Calculated properties

Ba2CoB2O6 (space group C2/m) by HSE06 hybrid DFT (remark: not the ground state) -> theoretical energy band gap 4.35 eV
alpha-PbO2-type SnO2 (space group Pbcn), Au substituting for Sn, 12.5% Au by mBJ -> net spin magnetic moment per cell 1 μ_B, maximum spin magnetic moment on a single atom 0.384 μ_B
AgAuSn₂ (space group Pnnm) by rMS-RPBEl (remark: doubtful: it includes the strain energy of another functional's geometry) -> formation energy referenced to the P63/mmc phases of AuSn and AgSn -10.70 meV atom⁻¹
congolite (Fe-Cl boracite), neutral B monovacancy (VB) (site 2 of 3), 48-atom cell by HSE06 hybrid DFT -> theoretical occupied-unoccupied gap 0.547 eV, net spin magnetic moment per cell 27 μ_B, maximum spin magnetic moment on a single atom 3.913 μ_B
TaNbAu2 (space group Cmm2), (010) surface, 8.4 Å film by GGA-PBEsol -> work function φ 4.74 eV
Cs4HgP2 (space group R-3m), (11-20) surface, 12.2 Å film by GGA-PBEsol -> electron affinity 1.66 eV
YAgSSe (space group R3̄m), (0001) facet, 10.9 Å film by r2SCAN meta-GGA -> theoretical energy band gap 2.03 eV
InGa₅Al₂N₄P₄ (space group P1) by MACE-MPA-0 (machine-learned potential) -> cell volume per atom 16.1 A^3/atom
Zr₄MnRh₃ (space group P4/mmm), (110) facet, 9.1 Å film by HSE06 hybrid DFT -> work function φ 3.99 eV
MgZnGa6 (space group P4/mmm), Sn substituting for Ga (next to 8 Ga, 2 Mg and 2 Zn), 1 in 24 by DFT-LDA -> near-Fermi-level density of states (DOS, window half-width ≈ 0.4 eV) 0.350 states/eV per atom
Hf₂CuGe (space group P2₁/m), (010) facet, 7.5 Å film by LDA (VWN) -> near-Fermi-level density of states (DOS, window half-width ≈ 0.2 eV) 0.735 states/eV per atom
wolframite-type zinc tungsten oxide, H replacing O (HO) (3-fold site), 1 in 16 by HISS -> theoretical largest eigenvalue gap in the neighborhood of the Fermi level 2.851 eV, theoretical occupied-unoccupied gap 2.265 eV, net spin magnetic moment per cell 1 μ_B, maximum spin magnetic moment on a single atom 0.431 μ_B
Pt₂AuSn₆ (space group P3̄1m), (101̄0) facet, 11.5 Å film by GGA-PBEsol -> surface formation energy 0.99 J m⁻²
Cs₂MgSnTe₄ (space group I4̄2m), (100) facet, 4.5 Å film by GGA-PBEsol -> surface formation energy 0.19 J m⁻²
Hg₂Mg₃Se₃Te₂ (space group Cm) by HSE06 hybrid DFT -> optical transition energy (median) 5.439 eV
Zr₈Cu (space group I4/mmm), (001) facet, 8.4 Å film by r2SCAN meta-GGA -> near-Fermi-level density of states (DOS, window half-width ≈ 0.2 eV) 0.959 states/eV per atom